V₂Mn₃Al [P4/mmm, no. 123] was studied in BLYP (remark: doubtful), where its density of states within about 0.2 eV of the Fermi energy equals 0.842 states/eV per atom, its electron spin polarization in an energy window around E_F equals -47.91 % and its highest spin moment of any atom equals 1.971 Bohr magnetons.

Nb₇Ru [Im3̄m, no. 229] (uniaxially strained by +4.5% along [001], zero transverse strain) was studied in mBEEF, where its density of states within about 0.2 eV of the Fermi energy equals 1.090 states/eV per atom.

Within LDA, Ta2AuNiCu2In2 [P-4m2] is found to have a density of states within about 0.2 eV of the Fermi energy of 0.560 states/eV per atom.

Within LDA, Mg₃Pt₂In₂ [R3̄m, no. 166] (using the Mg₃Ni₂In₂ cell parameters) is found to have a density of states within about 0.2 eV of the Fermi energy of 0.273 states/eV per atom.

Within r2SCAN+rVV10, V3Co [Pm-3n] (-1% biaxial strain in the (110) plane) is found to have a density of states within about 0.2 eV of the Fermi energy of 0.635 states/eV per atom, a strain energy per atom of 3.277 meV/atom and an average in-plane stress (tensile positive) of -4.363 GPa.

Within BEEF-vdW, RuNb3C2N2 [P3m1] is found to have a density of states within about 0.2 eV of the Fermi energy of 0.470 states/eV per atom.

Within r²SCAN, TaTiPt₂ [P4/mmm, no. 123] is found to have a density of states within about 0.2 eV of the Fermi energy of 1.043 states/eV per atom and an average band velocity magnitude at E_F of 4.391 10⁵ m/s.

Within optB88-vdW, Sn₃TeS₃Se₂ [P3m1, no. 156] is found to have a density of states within about 0.2 eV of the Fermi energy of 0.162 states/eV per atom.